Calculated properties

Within PBE+D3(BJ), GaBNAs (space group P-6m2) is found to have a lowest zone-center optical phonon frequency (negative if imaginary) of -55.68 cm⁻¹.
Within PBE, ferroelectric lithium metatantalate is found to have a lowest zone-center optical phonon frequency (negative if imaginary) of 136.9 cm⁻¹.
ordered Cd0.5Zn0.5S (space group P3m1) was studied in PBE, where its lowest zone-center optical phonon frequency (negative if imaginary) equals 29.93 cm⁻¹.
indium mononitride ((0001) in-plane biaxial strain of +1.5%) was studied in GFN1-xTB (tight binding), where its lowest zone-center optical phonon frequency (negative if imaginary) equals 67.53 cm⁻¹.
DyCo2SnGe (space group I4mm) was studied in PET-OMat-S (machine-learned potential), where its lowest zone-center optical phonon frequency (negative if imaginary) equals 93.64 cm⁻¹.
Within SevenNet-0+D3(BJ) (machine-learned potential), Hf3S4Se2 (space group P-3m1) ((0001) in-plane biaxial strain of +2%) is found to have a lowest zone-center optical phonon frequency (negative if imaginary) of 21.75 cm⁻¹.
SnPbCl6 (space group R3) was studied in PBE+D3, where its lowest zone-center optical phonon frequency (negative if imaginary) equals 36.40 cm⁻¹.
ZrVMo2 (space group P2/m) was studied in PBEsol, where its lowest zone-center optical phonon frequency (negative if imaginary) equals 143.2 cm⁻¹.
ordered Cd0.5Hg0.5Se (space group R3m) was studied in Stillinger-Weber (force field), where its lowest zone-center optical phonon frequency (negative if imaginary) equals 58.80 cm⁻¹.
CuRuTaTi (space group F-43m) (pressurized to 2 GPa) was studied in MACE-MPA-0 (machine-learned potential), where its lowest zone-center optical phonon frequency (negative if imaginary) equals 101.6 cm⁻¹.
Within PET-OMAD-S (machine-learned potential), ZrBa2S4 (space group I4/mmm) ((001) in-plane biaxial strain of +0.5%) is found to have a lowest zone-center optical phonon frequency (negative if imaginary) of 41.11 cm⁻¹.
Within WC, a two-dimensional structure of Sb2SeTe2 (biaxially strained in plane by +4.8%) is found to have a lowest zone-center optical phonon frequency (negative if imaginary) of 46.07 cm⁻¹.
Within LDA, germanium carbide (space group P63/mmc) (pressurized to 0.5 GPa) is found to have a lowest zone-center optical phonon frequency (negative if imaginary) of 27.37 cm⁻¹.
B2NP (space group Cmm2) (pressurized to 4.5 GPa) was studied in GFN1-xTB (tight binding), where its lowest zone-center optical phonon frequency (negative if imaginary) equals -177.6 cm⁻¹.
3R-tantalum disulphide (space group R3m) (pressurized to 0.5 GPa) was studied in rev-vdW-DF2, where its lowest zone-center optical phonon frequency (negative if imaginary) equals 227.7 cm⁻¹.
ordered ZnS0.4Se0.2Te0.4 (space group I-4m2) was studied in Stillinger-Weber (force field), where its lowest zone-center optical phonon frequency (negative if imaginary) equals 59.04 cm⁻¹.
Pb2AlTaO6 (space group P4/mmm) was studied in SevenNet-l3i5 (machine-learned potential), where its lowest zone-center optical phonon frequency (negative if imaginary) equals 20.32 cm⁻¹.
Within MACE-MPA-0 (machine-learned potential), Li2TaNbO6 (space group C2) is found to have a lowest zone-center optical phonon frequency (negative if imaginary) of 41.07 cm⁻¹.
Within PET-OMat-S (machine-learned potential), MnGeO4 (space group Cmmm) (remark: not the ground state) is found to have a lowest zone-center optical phonon frequency (negative if imaginary) of 90.25 cm⁻¹.
Within PBE, Mg2GeSiO6 (space group R3) is found to have a lowest zone-center optical phonon frequency (negative if imaginary) of 230.6 cm⁻¹.
Within PBEsol, ordered SrAl0.25Ga0.75SiH (space group P3m1) is found to have a lowest zone-center optical phonon frequency (negative if imaginary) of 92.39 cm⁻¹.
Within SevenNet-0 (machine-learned potential), Ga6AsN5 (space group P31m) is found to have a lowest zone-center optical phonon frequency (negative if imaginary) of 94.29 cm⁻¹.
Within PBE, ordered Hf0.5Ti0.5GeSi (space group F222) is found to have a lowest zone-center optical phonon frequency (negative if imaginary) of 109.2 cm⁻¹.
TlAgZrMg (space group F-43m) was studied in r2SCAN, where its lowest zone-center optical phonon frequency (negative if imaginary) equals 86.45 cm⁻¹.
Within PET-OMat-S (machine-learned potential), Al4Ni2CoIr (space group Pmmm) is found to have a lowest zone-center optical phonon frequency (negative if imaginary) of 127.2 cm⁻¹.
1T-platinum(IV) selenide (space group P-3m1) ((0001) in-plane biaxial strain of -1%) was studied in rev-vdW-DF2, where its lowest zone-center optical phonon frequency (negative if imaginary) equals 164.6 cm⁻¹.
rock-salt TiN (space group Fm-3m) (+1% uniaxial strain along [001], other dimensions held) was studied in MEAM (force field), where its lowest zone-center optical phonon frequency (negative if imaginary) equals 425.8 cm⁻¹.
scandium orthotantalate (space group Pc) was studied in SevenNet-l3i5 (machine-learned potential), where its lowest zone-center optical phonon frequency (negative if imaginary) equals 84.99 cm⁻¹.
Within PET-OMAD-S (machine-learned potential), TaV5CN5 (space group P3m1) is found to have a lowest zone-center optical phonon frequency (negative if imaginary) of 92.22 cm⁻¹.
Within PET-OMat-S (machine-learned potential), ordered MgS0.5Se0.25Te0.25 (space group P3m1) is found to have a lowest zone-center optical phonon frequency (negative if imaginary) of 37.17 cm⁻¹.
Within MACE-MPA-0 (machine-learned potential), spinel zinc chromite ((001) in-plane biaxial strain of +2.4%) (remark: not the ground state) is found to have a lowest zone-center optical phonon frequency (negative if imaginary) of 145.4 cm⁻¹.
Within PET-MAD-S 1.6 (machine-learned potential), Zn2Cd4SeTe5 (space group Pmm2) is found to have a lowest zone-center optical phonon frequency (negative if imaginary) of 28.50 cm⁻¹.